DFT results

formula; symmetry; method; result
IrZr6N4; Cmcm, #63; r2SCAN; "n(Zr 4d) per atom summed over filled states 2.7; occupied Zr 4d band center relative to the Fermi level -3.32 eV; n(Ir 5d) per atom summed over filled states 7.9; occupied Ir 5d band center relative to the Fermi level -3.36 eV; n(N 2p) per atom summed over filled states 4.1; occupied N 2p band center relative to the Fermi level -5.13 eV"
Ba2CuZn7; P-4m2; r2SCAN; "Bader partial charge averaged over Ba sites 1.23 e; Bader partial charge averaged over Cu sites -0.38 e; Bader partial charge averaged over Zn sites -0.30 e"